DFT (r2SCAN) run on LiCu3TiS4 (P-43m) finished: volume = 18.2 Å³ per atom